Computed values

Compound; Symmetry; Method; Result
ordered AlSe0.5S0.5; No. 160; PET-OMat-S+D3(BJ) (machine-learned potential); atomic volume 22.9 A^3/atom
HfZr2Ga; No. 225; PBE; "electronic DOS in a window of about ±0.2 eV centered on the Fermi energy 1.309 states/eV per atom; mean Fermi velocity ⟨vF⟩ 2.591 10⁵ m/s"